When a (21$\bar{3}$1) slab of ordered Sr$_{0.75}$Ca$_{0.25}$Ge$_{2}$ (space group R32, no. 155) is calculated with r2SCAN, the γ$_{surf}$ is 0.6 J m-2.